First-principles data

DFT (r2SCAN) run on trigonal Ba3ZnPu2O9 (space group P-3m1) finished: net spin moment = 0.00 μB per atom
DFT (r2SCAN) run on tetragonal Mg5IrAg4 (space group P4/mmm) finished: volume = 17.3 Å³ per atom
DFT (r2SCAN) run on FeCu4Al5 (space group P4/mmm) finished: volume = 12.7 Å³ per atom
r²SCAN+rVV10 run on o'-phosphoric anhydride (space group Pnma) finished: in-plane electron effective mass = 0.49 m0, electron effective mass mn* (density of states) = 0.57 m0, effective conduction band density of states (300 K) = 1.1e+19 cm⁻³, energy separation to the next conduction band = 0.54 eV, mh* = 3.4 m0, effective mass of holes within the layers = 2.4 m0